formula; symmetry; method; net magnetic moment [μB per atom]
monoclinic NbSiCl8; C2/m; r2SCAN+rVV10; 0.00
tetragonal Ba2La2Cu2Ti2O11; P4/mmm; DFT-r2SCAN; 0.00